Calculated properties

[r²SCAN] Pd4Ni4Ge5Si3 (space group Pm), Cu substituting for Ni (next to 5 Ge, 3 Ni, 1 Pd and 1 Si), 1 in 8: ΔE_sub = 0.99 eV
[GGA-PBEsol] InKCs2Br4 (space group I4/mmm): V/N = 41.2 Å³/atom
[GGA-PBEsol] Ni7Mo6 (space group R-3m), (10-11) facet, 12.1 Å thick film: density of states within about 0.2 eV of the Fermi energy = 1.296 states/eV per atom
[LDA] Zn2Au4Ce (space group I4/mmm): net magnetic moment μ = 0.07 μ_B/atom
[HISS+SOC] HgAlSCl (space group P3m1), (11-20) surface, 9.1 Å film: calculated smallest direct gap = 2.604 eV
[GGA-PBEsol] Ga2In2Au7 (space group C2/m) (remark: doubtful): cell parameter a = 12.03 Å
[HSE] PdKCsH4 (space group I-4m2), neutral H-site vacancy (VH), 56-site supercell, all Δμ = 0 relative to the elemental phases: defect formation enthalpy ΔHf = 1.16 eV
[LDA] C40 TiSi2 (space group P6222), (0001) facet, 6.5 Å thick film: density of states within about 0.2 eV of the Fermi energy = 0.817 states/eV per atom
[GGA-PBEsol] Ca2Au6Sb (space group P-3m1): density of states within about 0.2 eV of the Fermi energy = 0.299 states/eV per atom, G_Hill = 15.50 GPa, Hill-averaged Young's modulus = 44.05 GPa, C11 = 110.6 GPa, C12 = 76.39 GPa, C13 = 84.39 GPa
[rMS-RPBEl] HfScTe4 (space group P2/m), sheet, 1-layer-thick film (remark: doubtful: it includes the strain energy of another functional's geometry): ΔEf = -0.92 eV per atom
[LDA] Al2AsP (space group P4/mmm): calculated electronic band gap = 0.00 eV
[r²SCAN] CaZnP (space group C2/m): cell parameter a = 9.819 Å, lattice constant b = 4.074 Å, lattice constant c = 6.457 Å, mass density = 3.571 g/cc, mean distance to the closest neighbouring atom = 2.606 Å, β (conventional cell) = 100.7 degrees
[r²SCAN] Sc4SbTeSe2 (space group P2/m): compression modulus = 76 GPa
[GGA-PBEsol] SrScPt2Zn (space group I-4m2), (100) surface, 4.2 Å film: WF = 3.33 eV
[r2SCAN+rVV10] Sc7Si2Te2 (space group Imm2), P replacing Te (PTe) (7-fold site), substitution level 1/6: density of states within about 0.4 eV of the Fermi energy = 0.874 states/eV per atom
[r²SCAN] VRuCoNi (space group Pmmm), neutral Co-on-Ru antisite, 32-atom cell (remark: doubtful): mean outward NN displacement Δr around the defect = -0.029 Å, largest atomic shift in the host crystal = 0.053 Å